Simulation summary

Within TM, nickel on the molybdenum site in beta-molybdenum diboride [R$\bar{3}$m] (site fraction 1/8) (remark: doubtful: it includes the strain energy of another functional's geometry) is found to have an energy of substitution of 2.3 eV.